Calculated properties

Within r2SCAN, the (001) surface of NaHf2Pd2 (I4/mmm) (another cut) is found to have a surface energy of 0.71 J/m2.
Within r²SCAN+rVV10, the (111) surface of CuPO4 (C2/c) is found to have a surface energy of 0.86 J/m2.
Cu3Au-type Cu₃Pt(221) was studied in r²SCAN+rVV10, where its surface energy equals 2.16 J/m2.
Within r²SCAN+rVV10, the (311) surface of LiGaGe (F-43m) (remark: may be polar) is found to have a surface energy of 1.03 J/m2.
AlBaSi(101̄2) (P6̄m2) was studied in PBE, where its surface energy equals 0.78 J/m2.
Ir₂Si(001) (Pnma) was studied in r2SCAN, where its surface energy equals 2.16 J/m2.
ZrSi₂(130) (Cmcm) was studied in r²SCAN+rVV10, where its surface energy equals 1.78 J/m2.
The (114) surface of MgAu3 (I4/mmm) was studied in r2SCAN, where its surface energy equals 0.93 J/m2.
Within r2SCAN, Ga₅ZnLa₃Sr(001) (Amm2) is found to have a surface energy of 0.45 J/m2.
Within r2SCAN, the (21-30) surface of La3Ni2IrAl3 (P-62m) (no spin) is found to have a surface energy of 1.22 J/m2.
Within r²SCAN+rVV10, AuLiO₂(112) (I4₁22) is found to have a surface energy of 1.48 J/m2.
Within r²SCAN+rVV10, the (10-11) surface of BaMg2P2 (P-3m1) is found to have a surface energy of 0.63 J/m2.
Th₃CN₂(130) (Immm) was studied in PBE, where its surface energy equals 1.00 J/m2.
The (100) face of iron pyrite (FeS₂) (NSP calculation) was studied in r²SCAN+rVV10, where its surface energy equals 1.47 J/m2.
Within r2SCAN, Pt₂AcSi₂(201̄) (C2/m) is found to have a surface energy of 1.22 J/m2.
Within r²SCAN+rVV10, MgYb₂Si₂(221) (P4/mbm) is found to have a surface energy of 1.42 J/m2.
Within r2SCAN, Ir₂CaSi₂(001) (I4/mmm) is found to have a surface energy of 1.34 J/m2.
Within r2SCAN, Pd₈P(211) (I4/mmm) is found to have a surface energy of 1.12 J/m2.
AuTh₂Ge₃(110) (Imm2) was studied in r²SCAN+rVV10, where its surface energy equals 1.15 J/m2.
pyrochlore Ti₂Sm₂O₇(110) was studied in r2SCAN, where its surface energy equals 1.22 J/m2.
Ni₂LaSi₂(100) (I4/mmm) (NSP calculation) was studied in r²SCAN+rVV10, where its surface energy equals 1.68 J/m2.
Au₂MgSc(110) (Fm3̄m) was studied in r²SCAN+rVV10, where its surface energy equals 1.35 J/m2.
BP(101̄0) (P3m1) was studied in r2SCAN (remark: may be polar), where its surface energy equals 2.34 J/m2.
Within PBE, Ir₂CsP₂(001) (I4/mmm) is found to have a surface energy of 0.24 J/m2.
Within r2SCAN, IrSr₂B(011̄1) (P3̄m1) (remark: perhaps lowered by a distortion) is found to have a surface energy of 0.81 J/m2.
Within r2SCAN, Ta₃Ca₂Li₂O₁₀(001) (I4/mmm) is found to have a surface energy of 0.90 J/m2.
Within r²SCAN+rVV10, Sn₂Pd₃Ba₅(021) (Cmcm) is found to have a surface energy of 0.56 J/m2.
Within r²SCAN+rVV10, CuLiO₂(110) (Cmme) is found to have a surface energy of 0.46 J/m2.
AuO₂(100) (P4₂/mnm) was studied in r2SCAN, where its surface energy equals 1.12 J/m2.
The (110) surface of LaRu (Pm-3m) was studied in PBE, where its surface energy equals 0.84 J/m2.
W₃Ta₄SrAs₂(001) (P4/mmm) (another termination) was studied in r2SCAN, where its surface energy equals 1.11 J/m2.
Within PBE, the (01-12) surface of Ba2As (P-3m1) is found to have a surface energy of 0.27 J/m2.